DFT results

Within B3LYP-D4/C-PCM with no outer waters, [Cu(C$_2$H$_4$NO$_2$)$_2$]⁻(aq) (distorted T-shaped, singlet, ligand bound by 2 amine N and 1 carboxyl O; ligand, in any protonation state: glycinate) is found to have a shortest bond length from Cu to the ligand's amine N of 1.951 Å, a longest bond length from Cu to the ligand's amine N of 1.966 Å and a Cu–O coordination distance for the bound carboxyl group of 2.352 angstrom.